DFT results

tetragonal WSi2 in I4/mmm, (001) surface, 11.7 Å film / PET-OMat-S (machine-learned potential) / surface energy: 2.27 J/m2
trigonal TaNbN in P31m, No. 157, O on the N site (site 2 of 2), 1 in 9 / MACE-MPA-0 (machine-learned potential) / substitution energy: 0.21 eV